{"compound": "AlB5N6", "space_group": "P31m", "system": "neutral vacancy on the nitrogen sublattice (VN) (site 3 of 3), supercell of 36 atoms", "method": "PBE", "remark": "doubtful", "total magnetic moment per cell [μB]": 0.125, "max. atomic spin moment ms [μB]": 0.007}